When K4Li4Te3S (I4mm) is calculated with PBEsol, the Δn (n_e − n_o) is -0.067.